First-principles data

Within r2SCAN+rVV10 on rescaled r2SCAN geometries, a Br_i center in TiAl (titanium monoaluminide) (P4/mmm, No. 123) (Br2 partial pressure of 1 bar, provided no compound precipitates) (remark: not checked against measurements; run without spin, though r2SCAN would give the crystal moments) is found to have a base-10 logarithm of the solid solubility of bromine at 100 °C in atoms per matrix atom of -56.4, a base-10 logarithm of the solid solubility of bromine at 400 °C in atoms per matrix atom of -33.5 and a base-10 logarithm of the solid solubility of bromine at 800 °C in atoms per matrix atom of -22.9.